Calculated properties

Ni3In2Te2 (R-3m)
functional: DFT (r2SCAN)
calculated band gap: 0.0 eV

tetragonal lanthanum magnesium rhodium germanide (LaMgRhGe2) (I-4m2)
functional: hybrid DFT (HSE06)
calculated band gap: 0.0 eV

Li2Ni3GaO8 (C2/m)
functional: hybrid DFT (HSE06)
calculated band gap: 1.8 eV

Ag3PS3 (C2/c)
functional: hybrid DFT (HSE06)
calculated band gap: 2.5 eV